Formula & Symmetry & Case & Method & Remark & Result \\
\hline
hydroxyl-terminated α-Al$_2$O$_3$(0001) (15.3 μ-OH/nm²) & - & band of the O-H stretch of hydrogen-bonded OH bonded to Hf (one mode per cell) at the reacting site after the step O-H* + O-Hf(OH)3* → (O)2Hf(OH)2* + H2O (earlier: HfCl4 binds at O-H and loses Cl as HCl, then H2O replaces the grafted group's Cl with OH, releasing HCl (three times)), 1.4 nm² cell & r2SCAN+rVV10 & such values missed their lab check in r2SCAN+rVV10; the product may have lower forms & harmonic frequency ω 3734 1/cm; harmonic frequency with H replaced by D 2718 1/cm \\
α-GaN & - & As$_\text{N}$–P$_\text{N}$ complex, charge 0, C1 symmetry, local vibrational mode: the 2nd highest of 3, in a phonon gap & PBEsol at r2SCAN's lattice & its lab check passed, but had no case like this & harmonic frequency ω 466 1/cm \\
wurtzite ZnO & P63mc & Cu on Zn's site next to N on O's site, charge 0, Cs symmetry, local vibrational mode: the only one, mainly a stretch of Cu-N & HSE06 at r2SCAN's lattice & its lab check passed, but had no case like this; may lie within the host's longitudinal optical band & harmonic frequency ω 658 1/cm \\
clean β-Si$_3$N$_4$(0001) surface & - & band of the C-H stretch of CH3 bonded to Si (the higher in wavenumber of 2 such; one mode per cell) at the reacting site after the step SiMe3(NMe2) → SiMe3* + NMe2*, 1.5 nm² cell & rev-vdW-DF2 & such values missed their lab check in r2SCAN+rVV10; the product may have lower forms & harmonic frequency ω 3037 1/cm \\
α-cristobalite SiO$_2$(101) surface with 4.9 single silanol groups per nm² & - & band of the Si-O stretch of OH bonded to Si (mixed with the bend of OH bonded to Si; motion of the slab's own bonds; the higher in wavenumber of 2 such; one mode per cell) at the reacting site before the step Zr-O-H* + Hf(NMe2)4 → Zr-O-Hf(NMe2)3* + HNMe2 (earlier: ZrCl4 binds at O-H and loses Cl as HCl, then H2O replaces the grafted group's Cl with OH, releasing HCl (three times)), 1.6 nm² cell & rev-vdW-DF2 & such values missed their lab check in r2SCAN+rVV10 & harmonic frequency ω 986 1/cm \\
bare Si(001)-2×1 & - & band of the Si-C stretch of CH3 bonded to Si (one mode per cell) at the reacting site after the step SiH3CH3(g) → SiH2CH3* + H* (at the two atoms of one dimer (bare Si and bare Ge)), 2.4 nm² cell & DFT-PBEsol & the product may have lower forms & harmonic frequency ω 697 1/cm \\
bare (0001)-oriented Ru & - & band of the C-C stretch of CH bonded to two C and Ru (mixed with the bend of CH bonded to two C and two Ru; the 2nd highest in wavenumber of 4 such; one mode per cell) at the reacting site after the step RuCp2 → C10H9Ru* + H* (RuCp2 dissociates at a C-H bond of a ring), 1.0 nm² cell & rev-vdW-DF2 & such values missed their lab check in r2SCAN+rVV10; the product may have lower forms & harmonic frequency ω 1271 1/cm \\
hydroxyl-covered monoclinic HfO$_2$(001) with 7.6 bridged OH groups per nm² & - & band of the bend of OH bonded to two Hf (mixed with the antisymmetric Hf-O stretch of OH bonded to two Hf; symmetric Hf-O stretch of OH bonded to two Hf; the 4th highest in wavenumber of 5 such; one mode per cell) at the reacting site before the step O-H* + HfCl4 → O-HfCl3* + HCl, 1.1 nm² cell & rev-vdW-DF2 & such values missed their lab check in r2SCAN+rVV10; less sure, as it couples to atoms that were held & harmonic frequency ω 474 1/cm \\
bixbyite In2O3 & Ia-3 & C on O's site next to Ga on In's site, charge +4, C1 symmetry, local vibrational mode: the highest of 3 found about its light atoms, an asymmetric O-C-O stretch & PBEsol at r2SCAN's lattice & its lab check passed, but had no case like this; the defect has a further local mode, which wasn't calculated & harmonic frequency ω 1471 1/cm \\
bare (110)-oriented Mo & - & band of the antisymmetric deformation of CH3 bonded to C (the lower in wavenumber of 2 such; one mode per cell) at the reacting site after the step ZnEt2 → ZnEt* + Et*, 1.1 nm² cell & r2SCAN+rVV10 & such values missed their lab check in r2SCAN+rVV10; the product may have lower forms & harmonic frequency ω 1341 1/cm; harmonic frequency with H replaced by D 958 1/cm \\
bare (111)-oriented Rh & - & band of the symmetric Ti-Cl stretch of Cl bonded to Rh and Ti (mixed with the Rh-Cl stretch of Cl bonded to Rh and Ti; one mode per cell) at the reacting site after the step TiCl4 → TiCl3* + Cl*, 1.0 nm² cell & rev-vdW-DF2 & such values missed their lab check in r2SCAN+rVV10; the product may have lower forms & harmonic frequency ω 313 1/cm \\
zinc-blende BAs & - & C$_\text{As}$–V$_\text{B}$ complex, charge -1, C3v symmetry, local vibrational mode: the 4th highest of 5, in a phonon gap & DFT-r2SCAN & its lab check passed, but had no case like this; the ground state's spin is unsure; another spin is lower in r2SCAN & harmonic frequency ω 411 1/cm; harmonic vibrational wavenumber after ¹²C → ¹³C isotopic substitution of the defect's C 400 1/cm \\
cubic ZnSe & - & Li$_\text{Zn}$–H$_\text{i}$ complex, charge 0, C3v symmetry, local vibrational mode: the highest of 3, mainly a stretch of Se-H & PBEsol at r2SCAN's lattice & the cell may be too small & harmonic vibrational frequency (64-site supercell, single k-point) 2201 1/cm \\
amorphous InGaZnO$_4$ surface with 6.9 OH groups per nm² & - & band of the bend of OH bonded to Ga and In (one mode per cell) at the reacting site after the step O-H* + Si2Cl6 → O-Si(SiCl3)Cl2* + HCl (SiCl3 = trichlorosilyl), 1.2 nm² cell & r2SCAN+rVV10 & such values missed their lab check in r2SCAN+rVV10; one small patch, and a learned potential made the glass; the product may have lower forms & harmonic frequency ω 991 1/cm; harmonic frequency with H replaced by D 742 1/cm \\
bare (111)-oriented Al & - & band of the symmetric C-H stretch of CH2 bonded to C and Ru (2 modes per cell) at the reacting site after the step Ru(dmbd)(CO)3 → Ru(dmbd)(CO)2* + CO* (dmbd = 2,3-dimethylbutadiene), 1.1 nm² cell & rev-vdW-DF2 & such values missed their lab check in r2SCAN+rVV10; the product may have lower forms & intensity-weighted band center in the harmonic approximation 3023 1/cm \\
BN & F$\bar{4}$3m, #216 & Mg$_\text{B}$–H$_\text{i}$ complex, charge -2, Cs symmetry, local vibrational mode: the highest of 3, mainly a stretch of B-H & RPBE at r2SCAN's lattice & rough, as the stretch pulls hard on its neighbours & harmonic frequency ω 2678 1/cm \\
C-type Y$_2$O$_3$ & - & Si$_\text{Y}$–H$_\text{i}$ complex, charge +2, C1 symmetry, local vibrational mode: the highest of 7, mainly a stretch of O-H & PBEsol at r2SCAN's lattice & rough, as the stretch pulls hard on its neighbours & harmonic frequency ω 3016 1/cm \\
cubic GaAs & - & Mg$_\text{Ga}$–S$_\text{As}$ complex, charge 0, C3v symmetry, local vibrational mode: the 2nd highest of 2, 2-fold degenerate & HSE06 at r2SCAN's lattice & - & harmonic vibrational frequency (64-site supercell, single k-point) 325 1/cm \\
zinc-blende InP & F$\bar{4}$3m, #216 & Be$_\text{In}$–N$_\text{P}$ complex, charge +2, Cs symmetry, further mode above the host's phonon bands: the 2nd highest of 4, largest on a P with 4 In as neighbours & DFT-r2SCAN & - & harmonic frequency ω 357 1/cm \\
Ir(111), with a quarter layer of O in fcc hollows (2×2) & - & band of the Ir-H stretch of IrH bonded to 9 Ir (one mode per cell) at the reacting site after the step Pt(MeCp)Me3 → C9H15Pt* + H* (Pt(MeCp)Me3 dissociates at a C-H bond of the ring's methyl), 1.0 nm² cell & rev-vdW-DF2 & such values missed their lab check in r2SCAN+rVV10; the product may have lower forms & harmonic frequency ω 2122 1/cm \\
4H-SiC(0001):OH (1 OH per top Si) & - & band of the torsion of OH bonded to Si (mixed with the motion of the slab's own bonds; 3 modes per cell) at the reacting site before the step O-H* + HfCl4 → O-HfCl3* + HCl, 1.0 nm² cell & r2SCAN+rVV10 & an idealized termination; less sure, as it couples to atoms that were held & intensity-weighted band center in the harmonic approximation 620 1/cm; harmonic frequency with H replaced by D 499 1/cm \\
hexagonal La2O3 & P-3m1 & Al on La's site, charge +1, C1 but nearly Cs symmetry, local vibrational mode: the highest of 4 & DFT-r2SCAN & its lab check passed, but had no case like this & harmonic frequency ω 670 1/cm \\
cubic GaP & - & O$_\text{P}$–H$_\text{i}$ complex, charge +2, Cs symmetry, local vibrational mode: the 3rd highest of 4, a bend or wag of H across its bond to O & HSE06 at r2SCAN's lattice & - & harmonic vibrational frequency (64-site supercell, single k-point) 604 1/cm \\
bare (111)-oriented Au & - & band of the rock of CH3 bonded to N (mixed with the antisymmetric N-C stretch of CH3 bonded to N; the 4th highest in wavenumber of 4 such; one mode per cell) at the reacting site after the step SiMe3(NMe2) → SiMe3* + NMe2*, 1.2 nm² cell & rev-vdW-DF2 & such values missed their lab check in r2SCAN+rVV10; the real surface's full reconstruction is left out; the product may have lower forms & harmonic frequency ω 999 1/cm \\